DFT results

1. intermetallic MgPd2Pt5 [I4/mmm, tetragonal]: DFT (r2SCAN) unscreened Drude plasma energy 4.90 eV, smallest principal Drude plasma energy ħω_p 3.71 eV, lowest bulk plasmon energy 22.29 eV, plasmonic quality factor −ε1/ε2 at 633 nm 0.66, fraction of incident sunlight absorbed by an opaque specimen 26 %, VLT (10 nm film) 17 %